{"formula": "Cu6InSn", "sg": "P-6m2", "xc": "DFT-PBEsol", "mean atomic volume [Å³ per atom]": 13.7}
{"formula": "Hf6Al2PN", "sg": "C2/m", "case": "lattice fixed to that of Ti6Al2PN", "xc": "HSEsol", "computed electronic band gap [eV]": 0.00}
{"formula": "ordered Hf0.75Zr0.25S0.75Se1.25", "sg": "Cm", "xc": "r2SCAN+D3(BJ)", "formation enthalpy [eV/atom]": -1.69}
{"formula": "Sc2SbSe", "sg": "R-3m", "case": "lattice fixed to that of Sc2SbTe", "xc": "DFT-PBEsol", "elastic constant C13 [GPa]": 30.91, "elastic constant C33 [GPa]": 87.31, "elastic constant C44 [GPa]": 41.12, "Poisson's ratio (Voigt–Reuss–Hill average)": 0.212, "longitudinal acoustic velocity (polycrystalline average) [km/s]": 4.361, "transverse elastic wave velocity in the polycrystal [km/s]": 2.637}